DFT-r2SCAN predicts that Zr2Ti3N5 in Immm, #71 has a length of lattice vector a of 3.104 Å, a length of lattice vector b of 4.407 Å and a unit cell dimension c of 15.51 Å.